Computed values

- α-Ga2O3 [R-3c], substitutional selenium impurity at the oxygen site (SeO): HSE nearest-neighbour Se–O distance, charge state +6 1.69 Å, off-center displacement of Se (charge state +6) 1.23 Å, nearest-neighbour Se–O distance, charge state +5 1.69 Å, off-center displacement of Se (charge state +5) 1.36 Å, nearest-neighbour Se–O distance, charge state +4 1.75 Å, off-center displacement of Se (charge state +4) 1.32 Å
- zircon (ZrSiO4), substitutional selenium impurity at the oxygen site (SeO): r²SCAN nearest-neighbour Se–O distance, charge state +6 1.64 Å, off-center displacement of Se (charge state +6) 1.47 Å, nearest-neighbour Se–O distance, charge state +5 1.66 Å, off-center displacement of Se (charge state +5) 1.25 Å, nearest-neighbour Se–O distance, charge state +4 1.71 Å, off-center displacement of Se (charge state +4) 1.10 Å